RuF₅* + Al* → RuF₄* + AlF* on Ru(0001) by RPBE//rev-vdW-DF2 (remark: this method puts whole depositions too far uphill) => reaction energy for separately adsorbed reactants and products -2.16 eV
Si₄₀C₄₄H₆₀ model of a-SiC:H at 42 at% H, reaction Si-CH3 + H2 → Si-H + CH4 of one molecule with one Si-CH3 bond, attack at Si in 4-fold C coordination, breaking a typical 1.88 Å bond to C, which has 3 H and 1 Si nearest neighbors and bond angles of 106°, 108° and 120° with that bond by rev-vdW-DF2 on r2SCAN+rVV10 geometries (remark: the same calculation in r2SCAN+rVV10 missed its lab check on reaction energies; the glass is a bond-switching model) => energy change on reaction (starting from the free gas and the empty glass, by-product lost to the gas phase, negative if energetically favoured) -0.23 eV
*Si₂Cl₆ → *SiCl₂SiCl₃ + *Cl on CoSi₂(111) (Si-terminated) by RPBE//rev-vdW-DF2 (remark: not checked against measurements) => reaction energy for separately adsorbed reactants and products -0.27 eV
loss of one H atom from adsorbed SiHCl₂ to the Ir(111) surface, leaving SiCl₂* and H* by rev-vdW-DF2 (remark: not checked against measurements) => reaction energy for separately adsorbed reactants and products -0.91 eV
elementary step CNH₂* → NH₂* + C* on Mo₃Si(110) with Si termination by rev-vdW-DF2 (remark: not checked against measurements) => reaction energy for separately adsorbed reactants and products 0.06 eV
dimerized Si₀.₅Ge₀.₅(100) with OH at the Si end and H at the Ge end of each dimer, on alternating sides of the row, etch step (*Ge)(*GeH)(*Si)Si(OH) + HF(g) + H2O(g) → (*Ge)(*GeH)SiF(OH) + *SiH + H2O(g) (HF breaking the Si-Si back bond, with H2O as the proton's relay), target Si bound before the step to O at 1.66 Å, another Si at 2.36 Å and two Ge neighbours at 2.40 and 2.47 Å, 2.36 Å bond severed, in-plane cell area 1.22 nm² by RPBE//r2SCAN+rVV10 (remark: not checked against measurements; one random arrangement of the alloy; other bonds change too) => relative energy of the separated products (separated reactants = 0) -0.51 eV, relative energy of the adsorbed product state (separated reactants = 0) -0.48 eV, desorption energy E_des of the volatile product -0.03 eV
elementary step CH₃N(CH₂)CH₃* + * → N(CH₃)₂* + CH₂* on Al-terminated Al₃Ta(110) by rev-vdW-DF2 (remark: not checked against measurements) => reaction energy for separately adsorbed reactants and products -0.35 eV
the reaction CH3C(CH2)OH* → CH2C(CH2)OH* + H* on Ni(111) by RPBE//rev-vdW-DF2 (remark: not checked against measurements) => reaction energy for separately adsorbed reactants and products 0.09 eV